Rb₂CdSnO₄ [#82] by r2SCAN, of the electrons alone, at long wavelengths -> optical anisotropy Δn 0.036, index of refraction 1.818
HgSc2O4 [C2/m] by r2SCANh, of the electrons alone, at long wavelengths -> optical anisotropy Δn 0.128, index of refraction 2.189
Mg₃MoO₆ [#148] by r2SCAN, of the electrons alone, at long wavelengths -> optical anisotropy Δn 0.048, index of refraction 2.072
Cu₂MgGeSe₄ [#121] by r2SCAN, of the electrons alone, at long wavelengths -> optical anisotropy Δn 0.238, index of refraction 3.084
Sc₄V₂O₉ [#165] by HSE06, on the structure from r2SCAN+U, of the electrons alone, at long wavelengths -> optical anisotropy Δn 0.072, index of refraction 2.101
LaCoTeO6 [P-31c] by r2SCAN+U, of the electrons alone, at long wavelengths -> optical anisotropy Δn 0.153, index of refraction 2.070
Li₂ZnSnS₄ [#31] by r2SCAN, of the electrons alone, at long wavelengths -> optical anisotropy Δn 0.125, index of refraction 2.151
hafnium oxysulfide [#198] by r2SCANh, of the electrons alone, at long wavelengths -> optical anisotropy Δn 0.000, index of refraction 2.496
barium digermanate [#64] by HSE06, of the electrons alone, at long wavelengths -> optical anisotropy Δn 0.085, index of refraction 1.895
SrTaF₇ [#11] by r2SCAN0, of the electrons alone, at long wavelengths -> optical anisotropy Δn 0.022, index of refraction 1.504
Sr2AlNbO6 [Fm-3m] by r2SCAN0, of the electrons alone, at long wavelengths -> optical anisotropy Δn 0.000, index of refraction 1.960
wurtzite-derived Mg₂SbN₃ [#36] by HSE06, of the electrons alone, at long wavelengths -> optical anisotropy Δn 0.084, index of refraction 2.166